{"compound": "Hg₂PbTe₄", "space_group": "I4̄, no. 82", "method": "r2SCAN+rVV10", "magnetization M [μB/atom]": 0.00}
{"compound": "InTl₃Sb₂Te₂Se₄", "space_group": "P3m1, no. 156", "method": "r2SCAN", "magnetization M [μB/atom]": 0.00}
{"compound": "AlIn₂CuLi₂Te₆", "space_group": "I4̄2d, no. 122", "method": "r2SCAN", "magnetization M [μB/atom]": 0.00}
{"compound": "BeZr₂BN", "space_group": "R3m, no. 160", "method": "PBEsol", "magnetization M [μB/atom]": 0.00}
{"compound": "Fe2O(CO2)F4", "space_group": "P21/c", "method": "r2SCAN+U+rVV10", "magnetization M [μB/atom]": 0.00}
{"compound": "Ga₄In₂O₉", "space_group": "P3̄c1, no. 165", "method": "r2SCAN", "magnetization M [μB/atom]": 0.00}
{"compound": "BiCsO₃", "space_group": "P6₃/mmc, no. 194", "method": "r2SCAN+rVV10", "magnetization M [μB/atom]": 0.00}
{"compound": "Ni₄VO₈PF₂", "space_group": "Cc, no. 9", "method": "r2SCAN+U", "magnetization M [μB/atom]": 0.00}
{"compound": "S₂AsCl₃", "space_group": "P1̄, no. 2", "method": "rev-vdW-DF2", "magnetization M [μB/atom]": 0.00}
{"compound": "ScCuSrTe₃", "space_group": "Cmcm, no. 63", "method": "r2SCAN+rVV10", "magnetization M [μB/atom]": 0.00}
{"compound": "MnFeAl4N6", "space_group": "R3m", "method": "r2SCAN", "magnetization M [μB/atom]": 0.00}
{"compound": "WSc₂B₆", "space_group": "P6/mmm, no. 191", "method": "r2SCAN", "magnetization M [μB/atom]": 0.00}
{"compound": "ReOsB4", "space_group": "Pmma", "method": "r2SCAN", "magnetization M [μB/atom]": 0.00}
{"compound": "HBO2", "space_group": "P21/c", "method": "r2SCAN", "magnetization M [μB/atom]": 0.00}
{"compound": "ScTi2N3", "space_group": "P63/mmc", "method": "r2SCAN", "magnetization M [μB/atom]": 0.00}
{"compound": "Hg2SiSe4", "space_group": "I-4", "method": "r2SCAN+rVV10", "magnetization M [μB/atom]": 0.00}
{"compound": "Ru₂PbO₆", "space_group": "P3̄1m, no. 162", "method": "r2SCAN", "magnetization M [μB/atom]": 0.00}
{"compound": "CeLa₂CaN₄", "space_group": "C2/m, no. 12", "method": "r2SCAN", "magnetization M [μB/atom]": 0.00}
{"compound": "Nb₃CuO₈", "space_group": "P2₁/c, no. 14", "method": "r2SCAN", "magnetization M [μB/atom]": 0.00}
{"compound": "Mn₃Cu₃O₈", "space_group": "P4₃2₁2, no. 96", "method": "r2SCAN+U", "magnetization M [μB/atom]": 0.57}
{"compound": "PdPt4Ga12", "space_group": "P-3m1", "method": "r2SCAN", "magnetization M [μB/atom]": 0.00}
{"compound": "PaTh₃C₄", "space_group": "Cmmm, no. 65", "method": "r2SCAN", "magnetization M [μB/atom]": 0.00}
{"compound": "ZnNi₂Hf", "space_group": "Fm3̄m, no. 225", "method": "r2SCAN", "magnetization M [μB/atom]": 0.00}
{"compound": "Al₉Mn₆Si", "space_group": "P4/mmm, no. 123", "method": "r2SCAN", "magnetization M [μB/atom]": 0.69}